crystal & space group & method & mean electron mass [electron masses] \\
\hline
orthorhombic vanadium rhenium oxide (VRe$_2$O$_9$) & Cmc2$_1$, orthorhombic & r²SCAN+U+rVV10 & 3.10 \\